Computed values

At the r2SCAN+rVV10 level, Mg3Sb2 (10-11) covered by NiAl (110) shows a minimum atom–atom distance between film and substrate of 2.49 angstrom and a dipole-induced potential shift at the interface of 1.44 eV.